DFT results

Task: estimate the HSE06 ΔSCF on r2SCAN+rVV10 geometries result for a surface O atom (bonded to 2 Hf, and to Ti of the adsorbate; 0.8 Å below the adsorbate-free surface's top heavy atom; one of 2 alike) beside the adsorbed product of the step O-H* + Ti(OiPr)4 → O-Ti(OiPr)3* + iPrOH on hydroxyl-covered monoclinic HfO2(001) with a bridging OH density of 7.6 × 10¹⁴ cm⁻² (adsorbed at an areal density of 0.95/nm²) (remark: its lab check passed, but had no case like this; the product may have lower forms).
Answer: BE(O 1s) relative to E_vac of the surface prior to adsorption (single-line experimental calibration) 534.84 eV and O 1s binding energy shift relative to the substrate peak -0.47 eV